Calculated properties

Crystal  Symmetry  Method  Debye temperature derived from elastic moduli [K]
Zn₂AsI  #122  DFT (PBEsol)  209.6
LiBaBi  #187  DFT (PBEsol)  187.7
BeZnS₂  #8  DFT (PBEsol)  479.3
Ga₂Al₂PN₃  #25  DFT (PBEsol)  616.5
WMoRu2  P4/mmm  DFT (PBEsol)  421.1
Ti₂ZnPb  #123  HSEsol  365.7
AgCuAl₂S₄  #121  HISS  351.2
La₄BiAsSb₂  #10  DFT (PBEsol)  224.5
CsPS₂  #166  DFT (PBEsol)  338.2
V₂PtC  #160  DFT (PBEsol)  498.3
Ti₂NbC₂  #15  DFT (PBEsol)  676.1
Cs₂K₂H₃Br  #47  PET-MAD-S 1.6 (machine-learned potential)  171.0
ordered ZnS₀.₈Te₀.₂  #82  DFT (PBEsol)  317.3
ordered Sc₀.₂₅In₀.₅Al₀.₂₅N  #82  DFT (PBEsol)  458.2
GaAl₂As₃  #71  DFT (PBEsol)  285.6
CsK2Br3  P-3m1  DFT (PBEsol)  145.9